Calculated properties

Compound	System	Functional	Result
solid Ti(C12H20N)(C7H7) (C12H20N has SMILES CC(C)(C)c1ccc(C(C)(C)C)[n-]1, C7H7 has SMILES C1=CC=C[CH-]C=C1)	molecular crystal, space group P21/c, 4 formula units per primitive cell, hypothetical packing copied from the Zr analogue	rev-vdW-DF2	average titanium–nitrogen bond length 2.230 angstrom; average titanium–carbon bond length 2.261 angstrom; nearest H–H distance between neighbouring molecules 2.13 angstrom; minimum intermolecular C–H distance 2.74 angstrom; nearest C–C distance between neighbouring molecules 3.40 angstrom
solid Ti(C16H22N2Si)(NMe2)2 (C16H22N2Si has SMILES Cc1c(C)c(C)[c-]([Si](C)(C)[N-]c2ccccn2)c1C)	molecular crystal, space group P21/c, 4 formula units per primitive cell	rev-vdW-DF2	average titanium–nitrogen bond length 1.962 angstrom; average titanium–carbon bond length 2.418 angstrom; minimum intermolecular C–H distance 2.44 angstrom; nearest H–H distance between neighbouring molecules 2.12 angstrom; minimum intermolecular N–H distance 2.73 angstrom